At the HISS level, Hf$_{2}$N$_{2}$Se(11-20) (space group #194) (t$_{film}$ = 7.2 Å) shows an EA of 4.09 eV.
At the r²SCAN+D3(BJ) level, a sheet of Sb2SeTe2 (space group P21/m) (3 layers) shows an EA of 4.41 eV.
According to r²SCAN, an isolated sheet of Ga$_{6}$Se$_{5}$S (remark: doubtful) has an EA of 3.61 eV.
At the PBEsol+D3(BJ) level, an isolated sheet of CuAsO$_{2}$ (space group #2) (1 ML) shows an EA of 2.79 eV.
According to HSE, KClF$_{6}$(11-20) (space group #148) (t$_{film}$ = 3.7 Å) (remark: doubtful) has an EA of 4.36 eV.
According to HSE, α-LiN$_{3}$(010) (t$_{film}$ = 6.6 Å) has an EA of 1.23 eV.
According to r²SCAN, the (010) surface of MgZnS2 (space group Pmc21) (13.5 Å film) has an EA of 3.02 eV.
At the r²SCAN level, PbMgSSe(11-20) (space group #187) (t$_{film}$ = 3.9 Å) shows an EA of 3.17 eV.
At the HSE12s level, the (11-20) surface of SrHSBr (space group P63mc) (7.0 Å film) shows an EA of 1.85 eV.
At the r²SCAN+D3(BJ)-ATM level, the (110) surface of Ca2Ge3O8 (space group C2/m) (15.4 Å film) shows an EA of 3.25 eV.
At the r²SCAN level, a sheet of HfS2 shows an EA of 5.04 eV.
At the EV93 level, the (100) surface of K2CdSiTe4 (space group I-42m) (4.2 Å film) shows an EA of 2.96 eV.
At the LDA level, BaRbBr$_{3}$(100) (space group #59) (t$_{film}$ = 9.8 Å) shows an EA of 2.58 eV.
At the GGA-PBEsol level, Mg$_{2}$CaS$_{3}$(11-20) (space group #164) (t$_{film}$ = 9.4 Å) shows an EA of 2.84 eV.
According to r²SCAN+D3(BJ), an isolated sheet of TaNaOCl$_{4}$ (space group #12) (N = 2 layers) (remark: doubtful: the cells may differ in a second way, such as a distortion that only some of them made, so their differences needn't come from the stated change) has an EA of 4.81 eV.
At the HISS level, ZnCdMg$_{2}$Te$_{4}$(11-20) (space group #160) (t$_{film}$ = 4.5 Å) shows an EA of 2.88 eV.